According to r2SCAN, alpha-ThSi2-type AmSi2 has an absorption cross section per unit volume of a small sphere in water from 400 to 700 nm of 16 μm²/μm³ and an absorption cross section per unit volume of a small sphere in water from 700 to 1350 nm of 4.5 μm²/μm³.
At the r2SCAN level, hexagonal Ag4Mg6Sr (P-6m2, No. 187) shows an absorption cross section per unit volume of a small sphere in water from 400 to 700 nm of 24 μm²/μm³ and an absorption cross section per unit volume of a small sphere in water from 700 to 1350 nm of 1.8 μm²/μm³.
According to r2SCAN, tetragonal Ni4Sc5Y (P4/mmm, No. 123) has an absorption cross section per unit volume of a small sphere in water from 400 to 700 nm of 21 μm²/μm³ and an absorption cross section per unit volume of a small sphere in water from 700 to 1350 nm of 8.6 μm²/μm³.
At the r2SCAN level, tetragonal SnZn2SrGe (I4mm, No. 107) shows an absorption cross section per unit volume of a small sphere in water from 400 to 700 nm of 10 μm²/μm³ and an absorption cross section per unit volume of a small sphere in water from 700 to 1350 nm of 4.7 μm²/μm³.
At the r2SCAN level, BaZnGa (Imm2) shows an absorption cross section per unit volume of a small sphere in water from 400 to 700 nm of 14 μm²/μm³ and an absorption cross section per unit volume of a small sphere in water from 700 to 1350 nm of 5.0 μm²/μm³.
At the r2SCAN level, orthorhombic Pd3Ca2As5 (Ibam, No. 72) shows an absorption cross section per unit volume of a small sphere in water from 400 to 700 nm of 18 μm²/μm³ and an absorption cross section per unit volume of a small sphere in water from 700 to 1350 nm of 5.4 μm²/μm³.
According to r2SCAN, tetragonal Cu8Mg (I4/mmm, No. 139) has an absorption cross section per unit volume of a small sphere in water from 400 to 700 nm of 31 μm²/μm³ and an absorption cross section per unit volume of a small sphere in water from 700 to 1350 nm of 0.83 μm²/μm³.
At the r2SCAN level, tetragonal Pt3CoFe4 (I4/mmm, No. 139) shows an absorption cross section per unit volume of a small sphere in water from 400 to 700 nm of 12 μm²/μm³ and an absorption cross section per unit volume of a small sphere in water from 700 to 1350 nm of 5.4 μm²/μm³.
According to r2SCAN, RuRhP (F-43m) has an absorption cross section per unit volume of a small sphere in water from 400 to 700 nm of 24 μm²/μm³ and an absorption cross section per unit volume of a small sphere in water from 700 to 1350 nm of 4.5 μm²/μm³.
At the r2SCAN+rVV10 level, trigonal Bi3Ca9N2 (P-3m1, No. 164) shows an absorption cross section per unit volume of a small sphere in water from 400 to 700 nm of 8.2 μm²/μm³ and an absorption cross section per unit volume of a small sphere in water from 700 to 1350 nm of 5.8 μm²/μm³.
At the r2SCAN+rVV10 level, cubic HfScBa2Se6 (Fm-3m, No. 225) shows an absorption cross section per unit volume of a small sphere in water from 400 to 700 nm of 7.0 μm²/μm³ and an absorption cross section per unit volume of a small sphere in water from 700 to 1350 nm of 1.8 μm²/μm³.
According to r2SCAN, trigonal ZrHfCTe (P-3m1, No. 164) has an absorption cross section per unit volume of a small sphere in water from 400 to 700 nm of 18 μm²/μm³ and an absorption cross section per unit volume of a small sphere in water from 700 to 1350 nm of 5.9 μm²/μm³.